formula; symmetry; system; method; remark; result
ferroelectric lithium tantalate; R3c, rhombohedral; Bi-for-Ta substitution (Bi_Ta); HSE06 hybrid DFT; this charge state isn't settled; "shortest Bi–O separation, defect charge +2 2.00 Å; bismuth displacement from the lattice site in the +2 charge state 0.21 Å"
B-niobium pentoxide; -; Bi-for-Nb substitution (Bi_Nb); DD-RSH-CAM; -; "shortest Bi–O separation, defect charge +1 2.01 Å; bismuth displacement from the lattice site in the +1 charge state 0.21 Å; shortest Bi–O separation, defect charge 0 1.98 Å; bismuth displacement from the lattice site in the 0 charge state 0.10 Å; shortest Bi–O separation, defect charge -2 2.11 Å; bismuth displacement from the lattice site in the -2 charge state 0.11 Å"